Computed values

Task: estimate the r2SCAN meta-GGA result for the (510) surface of Y4Hf5N10 (space group C2/m).
Answer: surface energy 1.32 J m-2

Task: estimate the r2SCAN+rVV10 result for CsBa6Ti3Ru2O18 (space group P-3m1).
Answer: density 5.69 g/cm^3, energy above the lowest-energy combination of other phases 35 meV atom⁻¹, cohesive energy Ec 5.89 eV per atom and D(EF) 0.28 per eV per atom

Task: estimate the r2SCAN meta-GGA result for the (0001) face of Ta₃Ga₂C₂ (space group P3̄m1).
Answer: E_vac − EF 4.63 eV

Q: What does r2SCAN meta-GGA give for RbHf₄N₅ (space group P6₃/mmc)?
A: The V/N is 13.3 Å3/atom.

Task: estimate the HSE06 hybrid DFT result for Li₇Zn₄GaN₆ (space group C222).
Answer: theoretical E_gap with SO coupling 2.42 eV

Q: What does r2SCAN+rVV10 give for SrAl₂Te₄ (space group I422)?
A: The G-modulus is 18 GPa and the tensile modulus is 45 GPa.

Q: What does r2SCAN+rVV10 give for SbSe₂ (space group C2/m)?
A: The theoretical lowest direct bandgap is 0.96 eV.

Q: What does r2SCAN meta-GGA give for TiSi₁₇N₂₄ (space group Pm)?
A: The G-modulus is 119 GPa and the tensile modulus is 308 GPa.